First-principles data

At the SevenNet-0 (machine-learned potential) level, a neutral strontium-on-titanium antisite defect (Sr_{Ti}) in cubic strontium titanate in Pm-3m (40 atoms per supercell, pure elements as reference) shows a formation energy of 9.29 eV.

At the DFT-LDA level, BaSrHfZrO6 in Cm shows a formation energy of -3.85 eV atom⁻¹.

According to GGA-PBEsol, the (11-20) Cd2AsI surface in R3m (film thickness 6.7 Å) has a mean nearest-neighbour distance of 2.620 angstrom, a height difference between the highest and lowest nuclei in the film of 5.064 angstrom and a minimum interatomic distance of 2.517 angstrom.

According to GGA-PBEsol, Cu2ZnSnSTe3 in P1 has a calculated energy band gap of 0.00 eV.